An O atom (neighbours Ga at 1.86 Å (which has 3 O), Ga at 1.89 Å (4 O), Ga at 1.93 Å (4 O); 3.22 Å from the defect) at an O vacancy with one H 3.0 Å away (charge 0; as a hydroxyl; the missing O was bonded to 1 In and 2 Ga; the metals nearest to the vacant site are Ga at 1.4 Å, In at 1.7 Å, Ga at 1.7 Å, Ga at 3.3 Å and Ga at 3.4 Å) in amorphous multicomponent oxide with In, Ga and Zn cations in a mole ratio of 1:4:1 was studied in r²SCAN (remark: a learned potential made the glass; it may ionize in a larger cell), where its Ns↑ − Ns↓ in the atom's PAW sphere equals 0.013 electrons and its p-projected spin density integrated over the atomic PAW sphere equals 0.031 electrons. Within LAK on r2SCAN geometries, an H atom (no metal; nearest O at 2.75 and 2.83 Å; H at 0.746 Å) at an O vacancy with two H 2.3 and 2.4 Å away (charge +1; as H2; the missing O was bonded to 3 Ga; the metals nearest to the vacant site are Ga at 1.7 Å, Ga at 2.6 Å, Ga at 2.8 Å, Ga at 2.9 Å and Ga at 3.4 Å) in amorphous Ga-Zn-O with Ga:Zn = 5:1 (remark: a learned potential made the glass; this form is never the stable one in HSE06) is found to have a Ns↑ − Ns↓ in the atom's PAW sphere of 0.001 electrons.